DFT results

## CHC(C)CH(O)CC(a) → CHC(C)CHO(a) + C2(a) on the iridium (100) surface
r²SCAN+rVV10//rev-vdW-DF2 results
remark: not checked against measurements
reaction energy E_rxn, non-interacting separate adsorbates: -0.14 eV